Formula & Space group & Case & Method & Remark & Result \\
\hline
4H-SiC & P63mc & Ga on Si's site, 4H polytype, charge 0, spin 1/2, on the hexagonal site of Si, about C1 symmetry, nucleus: Si with 4 C at 1.87 to 1.90 Å, 4.86 Å from the atom with the most spin & PBEsol on HSE06 geometries & rough, as it's sensitive to the k-mesh; the isotropic part lacks core polarization & isotropic ²⁹Si hyperfine coupling a 6.10 MHz; axial ²⁹Si hyperfine coupling b (A∥ = a + 2b) -1.81 MHz \\
V_O–H complex near the a-Al$_2$O$_3$/bixbyite In$_2$O$_3$(001) interface & - & 0.1 Å deep in a-Al$_2$O$_3$, measured from interface 1 & r2SCAN meta-GGA & one site in one model; a metastable level in HSE06; the passivant doesn't stay bonded at the defect; the same calculation in HSE06 missed its lab check & transition level above valence band of bixbyite In2O3 (+2/+1) 1.63 eV \\